Crystal  Symmetry  System  Theory  Remark  Result
Al6Re  No. 63  Re excess of 0.2 at.%  r2SCAN + dilute-defect thermodynamics  this method missed its lab check on diffusion in compounds  effective activation energy for diffusion via Al vacancies along the b axis at 300 °C (formation + migration) 1.68 eV; apparent activation energy for b-axis diffusion at 300 °C, Al interstitial mechanism, formation plus migration 2.22 eV
Al3Hf  No. 139  TiAl3-type (D0_22), 0.2 at.% Hf-rich  RPBE + dilute-defect thermodynamics  the same calculation in r2SCAN missed its lab check on diffusion in compounds  Ea,eff for V_Al-mediated diffusion along [001] at 300 °C (formation + migration) 2.79 eV; total effective activation energy Qc for diffusion parallel to the c axis by the Al antisite/vacancy defect pair at 300 °C, sum of formation and migration terms 9.47 eV; total effective activation energy Qc for diffusion parallel to the c axis by the Hf antisite/vacancy defect pair at 300 °C, sum of formation and migration terms 3.01 eV; effective activation energy of Al interstitial diffusion along the c axis at 300 °C (formation + migration) 2.50 eV